crystal, space group, system, theory, remark, result
LaSn, Cmcm, "(001) surface, 13.2 Å film", r²SCAN, -, density of states within about 0.2 eV of the Fermi level 0.691 states/eV per atom
orthorhombic Fe2CoNi3, No. 65, -, r²SCAN, -, net magnetic moment 1.64 μB per atom
monoclinic Cs2BaCd2S4, No. 12, -, PET-OMAD-S (machine-learned potential), -, volume 31.0 Å³ per atom
rhombohedral CoNi2Cu, No. 166, -, HSE, "doubtful: the run may have ended in a false, metastable or unconverged electronic or spin state", density of states within about 0.2 eV of the Fermi level 0.461 states/eV per atom; spin polarisation near the Fermi level -53.63 %; largest spin moment on one atom 2.152 μB